DFT results

NiCu$_{6}$Zn in P4/mmm, #123; HSE06; calculated band gap: 0.00 eV
rhombohedral LaGaO$_{3}$, +1.8% shear strain between [0001] and [1-100]; r²SCANh; calculated band gap: 5.27 eV; vs observed: unstrained LaGaO3 (orthorhombic perovskite, Pnma): band gap 4.4 eV
MnRuP in P$\bar{6}$2m, #189; HSE06 (remark: not the ground state); calculated band gap: 0.00 eV
KHgTlCl$_{6}$ in P312, #149; HSE12s; calculated band gap: 3.44 eV
Cd$_{2}$SSe in R$\bar{3}$m, #166, +3% shear strain between [1-100] and [11-20]; HSE06; calculated band gap: 0.52 eV
Zn3SnSe2Te2 in R3m; PBEsol; calculated band gap: 0.00 eV
Hf$_{5}$Mo$_{4}$Fe in P4/mmm, #123; PBEsol; calculated band gap: 0.00 eV
Sc$_{3}$YSe$_{3}$S$_{3}$ in R3, #146; r2SCAN; calculated band gap: 1.83 eV
In$_{2}$PbCl$_{2}$Br$_{2}$ in C2/m, #12; optB88-vdW; calculated band gap: 1.73 eV
Cr3GaC2 in P63/mmc; HISS; calculated band gap: 0.00 eV
IrPt in Pm$\bar{3}$m, #221; HSE06; calculated band gap: 0.00 eV
Fr$_{2}$P$_{3}$ in Fmmm, #69; HSE06; calculated band gap: 1.37 eV
RbLiPtF6 in P-31c; HSEsol+SOC; calculated band gap: 4.74 eV
Nb$_{3}$Mo$_{5}$ in Imm2, #44; HISS; calculated band gap: 0.00 eV
YGaN2 in C2/m, on the lattice of YInN2; HSE06@PBE; calculated band gap: 1.51 eV
C$_{13}$H$_{11}$Br$_{2}$N$_{2}$Sb in Cm, #8, +1.6% biaxial strain in the (001) plane; GW (G₀W₀@r²SCAN); calculated band gap: 4.27 eV